Computed values

formula, space group, functional, volume per atom [Å³ per atom]
GaInCu2Te4, "I-4, no. 82", PET-MAD-S 1.6 (machine-learned potential), 30.6